DFT results

Formula, Space group, Method, Result
Ra(OH)2·H2O, Pmc21, r2SCAN+rVV10, first-neighbor distance r(O–H) 0.97 Å; first-neighbor distance r(Ra–O) 2.86 Å
Cr₃Mn₃B₈, #25, r²SCAN, minimum B–B interatomic distance 1.71 Å; first-neighbor distance r(Cr–B) 2.13 Å; first-neighbor distance r(Mn–B) 2.14 Å
SbOF₃, #2, r2SCAN+rVV10, first-neighbor distance r(Sb–F) 1.86 Å; first-neighbor distance r(Sb–O) 1.90 Å
Ti2SiC, P63/mmc, r²SCAN, first-neighbor distance r(Ti–C) 2.11 Å; first-neighbor distance r(Ti–Si) 2.68 Å
beta-YAl3, R-3m, r²SCAN, minimum Al–Al interatomic distance 2.69 Å; first-neighbor distance r(Y–Al) 3.02 Å
Ti₂VAuC, #123, r²SCAN, first-neighbor distance r(V–C) 1.99 Å; first-neighbor distance r(Ti–C) 2.09 Å; first-neighbor distance r(Ti–Au) 2.89 Å
InSn3, Immm, r²SCAN, minimum Sn–Sn interatomic distance 3.02 Å; first-neighbor distance r(In–Sn) 3.03 Å
Th₇Pt₃, #186, r²SCAN, first-neighbor distance r(Th–Pt) 2.95 Å
FeNi₆Ga, #123, r²SCAN, first-neighbor distance r(Fe–Ni) 2.47 Å; minimum Ni–Ni interatomic distance 2.47 Å; first-neighbor distance r(Ni–Ga) 2.50 Å
SrCrCuAs₂, #119, r²SCAN, first-neighbor distance r(Cr–As) 2.47 Å; first-neighbor distance r(Cu–As) 2.47 Å; first-neighbor distance r(Sr–As) 3.34 Å
Cs2BeHfS4, Fddd, r2SCAN+rVV10, first-neighbor distance r(Be–S) 2.18 Å; first-neighbor distance r(Hf–S) 2.36 Å; first-neighbor distance r(Cs–S) 3.54 Å
RbLuCuSe₃, #63, r2SCAN+rVV10, first-neighbor distance r(Cu–Se) 2.40 Å; first-neighbor distance r(Lu–Se) 2.77 Å; first-neighbor distance r(Rb–Se) 3.41 Å
antiperovskite Ti₃InC, #221, r²SCAN, first-neighbor distance r(Ti–C) 2.12 Å; first-neighbor distance r(Ti–In) 2.99 Å
CaNiZn₄, #51, r²SCAN, first-neighbor distance r(Ni–Zn) 2.33 Å; first-neighbor distance r(Ca–Ni) 2.76 Å
Ba7Ga10, R-3m, r²SCAN, minimum Ga–Ga interatomic distance 2.66 Å; first-neighbor distance r(Ba–Ga) 3.46 Å
YAu₃In, #59, r²SCAN, first-neighbor distance r(Au–In) 2.67 Å; minimum Au–Au interatomic distance 2.73 Å; first-neighbor distance r(Y–Au) 2.94 Å
CaIn2CrF6, Pmmn, r2SCAN+U, first-neighbor distance r(Cr–F) 1.96 Å; first-neighbor distance r(Ca–F) 2.21 Å; first-neighbor distance r(In–F) 2.33 Å
Gd3Ni19B10, C2/m, r²SCAN, minimum B–B interatomic distance 1.80 Å; first-neighbor distance r(Ni–B) 2.03 Å; first-neighbor distance r(Gd–Ni) 2.78 Å; first-neighbor distance r(Gd–B) 2.79 Å
CsLiPuTe₃, #63, r2SCAN+rVV10, first-neighbor distance r(Li–Te) 2.74 Å; first-neighbor distance r(Pu–Te) 3.06 Å; first-neighbor distance r(Cs–Te) 3.81 Å
Cs₃Pu₂Cl₉, #167, r2SCAN+U, first-neighbor distance r(Pu–Cl) 2.65 Å; first-neighbor distance r(Cs–Cl) 3.70 Å
BaPd₄Si₁₂, #204, r²SCAN, minimum Si–Si interatomic distance 2.35 Å; first-neighbor distance r(Pd–Si) 2.46 Å; first-neighbor distance r(Ba–Si) 3.30 Å
BaCaSiS₄, #11, r2SCAN+rVV10, first-neighbor distance r(Si–S) 2.10 Å; first-neighbor distance r(Ca–S) 2.83 Å; first-neighbor distance r(Ba–S) 3.09 Å
Ti₄SnON₂, #187, r²SCAN, first-neighbor distance r(Ti–N) 2.07 Å; first-neighbor distance r(Ti–O) 2.25 Å; first-neighbor distance r(Ti–Sn) 2.94 Å
La₂SnSe, #141, r2SCAN+rVV10, first-neighbor distance r(La–Se) 3.12 Å; first-neighbor distance r(La–Sn) 3.17 Å